Calculated properties

## ordered Cs0.4Na0.4Li0.2Br (C2/m, #12)
HSE06 hybrid DFT results
cell volume per atom: 34.4 Å³ per atom

## ScVO3 (R-3, #148)
CHGNet 0.3.0 (machine-learned potential) results
stiffness matrix element C11: 190.1 GPa
stiffness matrix element C12: 140.3 GPa
stiffness matrix element C13: 113.0 GPa
stiffness matrix element C33: 187.1 GPa
stiffness matrix element C44: 4.93 GPa

## SrMgHfZrSb4 (P-1, #2)
r2SCAN meta-GGA results
density: 6.399 g/cm3
mean NN distance: 2.967 Å
unit-cell edge length a: 8.388 Å
b-axis length: 8.390 Å
lattice parameter c: 8.824 Å
mean nearest-neighbour (NN) distance of magnesium for a coordination number of 6: 3.115 Å

## Zr5P2S4 (R-3m), As substituting for P, 1 in 6
HSE06+D3(BJ) results
density of states within about 0.4 eV of the Fermi energy: 0.272 states/eV per atom

## chalcopyrite copper gallium selenide, point defect Na_Cu, 1 in 8
GGA-PBEsol results
substitution energy E_sub: -0.83 eV

## ordered Sn0.6Ge0.4S0.4Se1.6 (P-3m1, #164), point defect P_S, 1 in 6
optB86b-vdW results
remark: doubtful: it includes the strain energy of another functional's geometry
substitution energy E_sub: 1.93 eV

## ordered Mg0.25Cd1.75Si (P-43m, #215)
SCAN results
theoretical E_g: 0.00 eV

## Sr2La4Sn3O2 (I4/mmm, #139), (101)-oriented surface, 4.8 Å film
HISS+SOC results
remark: doubtful: it includes the strain energy of another functional's geometry
surface energy: 0.69 J/m^2

## TiNiAl2 (P3m1), (11-20) surface, 5.6 Å film
r2SCAN meta-GGA results
WF: 3.75 eV

## Ge2ZrF8 (C2/m), O substituting for F (site 3 of 3), 1 in 32
r²SCAN+rVV10 results
remark: doubtful
largest on-site spin moment: 0.202 μ_B

## Ta4In (I4/m, #87), (001)-oriented surface, 5.2 Å film
r2SCAN meta-GGA results
remark: doubtful
density of states within about 0.2 eV of the Fermi energy: 0.952 states/eV per atom

## CsRb2Ag3As2 (R-3m, #166), neutral point defect Rb_Cs, 32-atom cell
GGA-PBEsol results
theoretical width of the largest electronic gap close to E_F: 1.223 eV
theoretical E_gap (HOMO-LUMO): 1.223 eV

## Ta3Mo4Cr (P4/mmm)
GGA-PBEsol results
theoretical E_g: 0.00 eV

## ordered Ge0.75Si0.25O2 (P2/m, #10)
GGA-PBEsol results
static dielectric constant: 13.3

## Sn5Ge4Si3 (Cm), neutral Si-on-Sn antisite (next to 1 Ge, 1 Si and 2 Sn), 36-atom cell, from the pure elements
GGA-PBEsol results
energy of formation: -0.30 eV

## TaNb14Mo (P4/mmm, #123), neutral point defect v_Nb (site 3 of 5), 32-atom cell, from the pure elements
HSE06 hybrid DFT results
remark: doubtful: it includes the strain energy of another functional's geometry
energy of formation: 2.91 eV

## CaMg14Zr (P-6m2), neutral Mg vacancy (next to 1 Ca, 10 Mg and 1 Zr), 32-atom cell, from the pure elements
PET-OMat-S (machine-learned potential) results
energy of formation: 0.71 eV

## MgHgCdTe3 (P3m1, #156), point defect Cu_Cd (site 2 of 2), 16.7% Cu
r2SCAN meta-GGA results
remark: doubtful
M_tot per cell: 0.327 μ_B
largest on-site spin moment: 0.076 μ_B

## BiF2Cl (Cmcm, #63), (001)-oriented surface, 7.2 Å film
HSEsol results
remark: doubtful: it includes the strain energy of another functional's geometry
surface energy: 0.27 J/m^2

## ScCo (Pm-3m), (110) surface, 13.0 Å film
r²SCAN+rVV10 results
total magnetic moment per atom: 0.20 Bohr magnetons per atom

## TiNbRu2 (P4/mmm, #123), vanadium-for-Nb substitution, 1 in 8
r2SCAN meta-GGA results
substitution energy E_sub: 0.02 eV

## La2CrO6 (C2/c, #15), point defect S_O (site 3 of 3), 1 in 24
r2SCAN meta-GGA results
substitution energy E_sub: 3.47 eV

## Pd5Au2Zn2 (C2/m, #12)
r2SCAN meta-GGA results
shortest nearest-neighbor distance: 2.618 Å

## GaBAs2 (Fmm2)
vdW-DF2 results
theoretical width of the largest electronic gap close to E_F: 0.388 eV
theoretical E_gap (HOMO-LUMO): 0.388 eV

## TiPSe (Immm, #71)
GGA-PBEsol results
bulk modulus: 125 GPa

## ordered AlP0.4As0.6 (C2, #5), (100)-oriented surface, 8.8 Å film
vdW-DF-cx results
remark: doubtful: it includes the strain energy of another functional's geometry
surface energy: 1.64 J/m^2

## ordered Sn0.75Si0.25O2 (Immm, #71), neutral point defect v_Sn (site 1 of 2), 36-atom cell
vdW-DF-cx results
M_tot per cell: 4 μ_B
largest on-site spin moment: 0.499 μ_B

## Y6BiAs2S3 (P-1, #2)
HISS results
density of states within about 0.4 eV of the Fermi energy: 0.281 states/eV per atom

## TiGe, (001) film, about 9 Å thick, with Si for the outermost Ti
MS1 results
WF: 4.66 eV

## YCuZn (P31m, #157), point defect Li_Zn, 1 in 9
HSE06 hybrid DFT results
density of states within about 0.4 eV of the Fermi energy: 0.588 states/eV per atom

## LaSc2Ni (P4/mmm, #123), (110)-oriented surface, 4.6 Å film
r2SCAN meta-GGA results
theoretical E_g: 0.00 eV

## calcium hexafluoroplatinate(IV) (R-3, #148), point defect Lu_Ca, 1 in 4
DFT-LDA results
M_tot per cell: 0.994 μ_B
largest on-site spin moment: 0.210 μ_B